DFT results

Crystal  Space group  Case  Method  Remark  Result  lab value
N1 Sn1  Fm-3m, cubic  -  DFT-PBEsol  -  density 7.788 g/cm³; mean distance to the nearest neighbour 2.419 Å; lattice constant a 4.837 Å; mean distance from the Sn site to its 6 nearest neighbours 2.419 Å  -
Hf1 S2 Se2 W1  Pm, monoclinic  -  r²SCAN+D3(BJ)  -  density 7.620 g/cm³; mean distance to the nearest neighbour 2.492 Å; lattice constant a 5.946 Å; lattice constant b 3.370 Å; lattice constant c 12.72 Å; β of the conventional cell 91.81 °  -
CsInHf2O6  P4/mmm  -  DFT-PBE  -  density 8.152 g/cm³; mean distance to the nearest neighbour 2.213 Å; lattice constant a 4.176 Å; lattice constant c 8.183 Å; mean distance from the In site to its 12 nearest neighbours 2.780 Å  -
HfSiO4  C2/m  -  DFT-PBEsol  -  density 6.295 g/cm³; mean distance to the nearest neighbour 1.750 Å; lattice constant a 12.05 Å; lattice constant b 3.727 Å; lattice constant c 6.892 Å; β of the conventional cell 112.7 °  HfSiO4 (hafnon, I41/amd): density 6.97 g/cm³ (calculated from X-ray cell, synthetic)
CaLa2ZrO6  P21/c  -  DFT-PBEsol  -  density 5.875 g/cm³; mean distance to the nearest neighbour 2.154 Å; lattice constant a 8.279 Å; lattice constant b 5.771 Å; lattice constant c 5.976 Å; β of the conventional cell 90.11 °  -
Mo2 Se8 V1 Zr1  P-3m1, trigonal  -  rVV10  -  density 6.038 g/cm³; mean distance to the nearest neighbour 2.607 Å; lattice constant a 3.526 Å; lattice constant c 24.66 Å; mean distance from the Mo site to its 6 nearest neighbours 2.606 Å  -
ordered W<sub>0.5</sub>Mo<sub>0.5</sub>S<sub>2</sub>  P2<sub>1</sub>/m, monoclinic  -  PBE+D3(BJ)  -  density 6.418 g/cm³; mean distance to the nearest neighbour 2.409 Å; lattice constant a 5.686 Å; lattice constant b 3.187 Å; lattice constant c 11.72 Å; β of the conventional cell 96.32 °  -
C1 Ge1 Sn4  Cm, monoclinic  -  DFT-PBEsol  -  density 6.104 g/cm³; mean distance to the nearest neighbour 2.293 Å; lattice constant a 13.73 Å; lattice constant b 4.094 Å; lattice constant c 5.981 Å; β of the conventional cell 115.1 °  -
cubic BaTiO3  Pm-3m  +1.2% biaxial strain in the (001) plane  DFT-r2SCAN  -  density 5.968 g/cm³; mean distance to the nearest neighbour 2.168 Å; shortest distance from Ba to its first shell of neighbours 2.832 Å; longest distance from Ba to its first shell of neighbours 2.861 Å; strain normal to the (001) plane -0.831 %  unstrained BaTiO3 (cubic, Pm-3m): density 6.017 g/cm³ (above 393 K)
O6 Pb1 Sr1 Zr2  P4/mmm, tetragonal  -  DFT-r2SCAN  -  density 6.633 g/cm³; mean distance to the nearest neighbour 2.245 Å; lattice constant a 4.155 Å; lattice constant c 8.314 Å; mean distance from the Zr site to its 6 nearest neighbours 2.078 Å  -
Co  Im-3m  -  DFT-PBEsol  -  density 9.288 g/cm³; mean distance to the nearest neighbour 2.392 Å; lattice constant a 2.762 Å; mean distance from the Co site to its 8 nearest neighbours 2.392 Å  a = 2.827 Å (bcc); Co (α, hexagonal, P63/mmc): density 8.9 g/cm³
Cu8 O2 S1 Se1  F-43m, cubic  (001) plane strained biaxially by -2%  DFT-PBEsol  -  density 5.546 g/cm³; mean distance to the nearest neighbour 1.888 Å; shortest distance from O to its first shell of neighbours 1.808 Å; longest distance from O to its first shell of neighbours 1.861 Å; strain normal to the (001) plane 3.707 %  -
Pb2TeS  R-3m  -  DFT-r2SCAN  -  density 7.808 g/cm³; mean distance to the nearest neighbour 3.076 Å; lattice constant a 4.423 Å; lattice constant c 21.62 Å; mean distance from the Pb site to its 6 nearest neighbours 3.129 Å  -
BaCaCu4O4  I-4m2  -  DFT-PBEsol  -  density 5.563 g/cm³; mean distance to the nearest neighbour 1.950 Å; lattice constant a 5.527 Å; lattice constant c 9.684 Å; mean distance from the Ca site to its 2 nearest neighbours 2.262 Å  -
Cr2 O2 Se2 Zn1  Cm, monoclinic  AFM, alternating (010) planes  DFT-PBEsol  -  density 5.519 g/cm³; mean distance to the nearest neighbour 2.074 Å  -
O6 Pb2 Sn1 Zr1  P4/mmm, tetragonal  -  DFT-r2SCAN  -  density 8.558 g/cm³; mean distance to the nearest neighbour 2.213 Å; lattice constant a 4.131 Å; lattice constant c 8.189 Å; mean distance from the Sn site to its 6 nearest neighbours 2.048 Å  -
SbGa2AlN4  P-42m  -  DFT-PBEsol  -  density 5.580 g/cm³; mean distance to the nearest neighbour 1.979 Å; lattice constant a 4.695 Å; lattice constant c 4.646 Å; mean distance from the Sb site to its 4 nearest neighbours 2.214 Å  -
K2CaH2I2  P4/mmm  -  PBE+D3(BJ)  -  density 2.788 g/cm³; mean distance to the nearest neighbour 2.779 Å; lattice constant a 4.644 Å; lattice constant c 10.33 Å; mean distance from the I site to its first shell of neighbours 3.104 Å  -
Au1 Cl6 Cs2 Sb1  P4/mmm, tetragonal  -  DFT-PBEsol  -  density 4.378 g/cm³; mean distance to the nearest neighbour 2.797 Å; lattice constant a 5.223 Å; lattice constant c 11.08 Å; mean distance from the Cl site to its 2 nearest neighbours 2.665 Å  -
Al2 As2 Ga1 P1  Imm2, orthorhombic  -  DFT-PBE  -  density 3.721 g/cm³; mean distance to the nearest neighbour 2.418 Å; lattice constant a 4.002 Å; lattice constant b 12.00 Å; lattice constant c 5.659 Å; mean distance from the Ga site to its 4 nearest neighbours 2.451 Å  -
TiMoS3Te  P3m1  -  PBE+D3(BJ)  -  density 5.305 g/cm³; mean distance to the nearest neighbour 2.467 Å; lattice constant a 3.253 Å; lattice constant c 12.56 Å; mean distance from the Ti site to its 3 nearest neighbours 2.357 Å  -
As3 B2 In1  Fmm2, orthorhombic  -  r²SCAN+rVV10  -  density 4.663 g/cm³; mean distance to the nearest neighbour 2.046 Å; lattice constant a 7.303 Å; lattice constant b 11.10 Å; lattice constant c 6.349 Å; mean distance from the As site to its 2 nearest neighbours 1.969 Å  -
rutile GeO2  P42/mnm  -  DFT-PBE  -  density 5.928 g/cm³; mean distance to the nearest neighbour 1.903 Å; lattice constant a 4.488 Å; lattice constant c 2.911 Å; mean distance from the Ge site to its 6 nearest neighbours 1.918 Å  density 6.239 g/cm³ (tetragonal, 298 K), a = 4.395, c = 2.859 Å (rutile)
Mg1 Pb1 Se2  R-3m, rhombohedral  -  DFT-PBEsol  -  density 6.642 g/cm³; mean distance to the nearest neighbour 2.837 Å; lattice constant a 4.074 Å; lattice constant c 20.32 Å; mean distance from the Mg site to its 6 nearest neighbours 2.770 Å  -
Br1 P1 Rb1 Sc1  R3m, rhombohedral  -  DFT-PBE  -  density 3.495 g/cm³; mean distance to the nearest neighbour 2.890 Å; lattice constant a 4.059 Å; lattice constant c 24.10 Å; mean distance from the Rb site to its 6 nearest neighbours 3.426 Å  -
rock-salt cadmium telluride  Fm-3m, cubic  -  DFT-PBEsol  -  density 7.442 g/cm³; mean distance to the nearest neighbour 2.991 Å; lattice constant a 5.983 Å; mean distance from the Cd site to its 6 nearest neighbours 2.992 Å  CdTe (F-43m): density 5.85 g/cm³ (polycrystal, hot-pressed)
Mg3Cu5O8  Pm  -  DFT (LDA)  -  density 4.878 g/cm³; mean distance to the nearest neighbour 1.917 Å; lattice constant a 5.461 Å; lattice constant b 3.159 Å; lattice constant c 10.23 Å; β of the conventional cell 90.03 °  -
Ca2 O1  R-3m, rhombohedral  -  PBE+D3(BJ)  -  density 2.545 g/cm³; mean distance to the nearest neighbour 2.448 Å; lattice constant a 3.511 Å; lattice constant c 17.63 Å; mean distance from the O site to its 6 nearest neighbours 2.448 Å  -
Bi1 Fe1 O6 Sr2  Fm-3m, cubic  -  DFT-r2SCAN  not the ground state  density 6.677 g/cm³; mean distance to the nearest neighbour 2.168 Å; lattice constant a 8.109 Å; mean distance from the Bi site to its 6 nearest neighbours 2.073 Å  -
ordered AlTe<sub>0.5</sub>Se<sub>0.5</sub>  R3m, rhombohedral  -  PBE+D3(BJ)  -  density 3.942 g/cm³; mean distance to the nearest neighbour 2.549 Å; lattice constant a 3.902 Å; mean distance from the Al site to its 4 nearest neighbours 2.565 Å  -
hexagonal close-packed ruthenium  -  -  DFT-PBEsol  -  density 12.61 g/cm³; mean distance to the nearest neighbour 2.632 Å; lattice constant a 2.689 Å; lattice constant c 4.250 Å; mean distance from the Ru site to its 12 nearest neighbours 2.661 Å  density 12.2 g/cm³ (at STP), a = 2.704, c = 4.281 Å (293 K)
iron  Fm-3m, cubic  -  DFT-PBEsol  doubtful  density 9.412 g/cm³; mean distance to the nearest neighbour 2.406 Å; lattice constant a 3.403 Å; mean distance from the Fe site to its 12 nearest neighbours 2.406 Å  a = 3.59 Å (γ, fcc); Fe (Im-3m): density 7.9 g/cm³ (99.95% pure)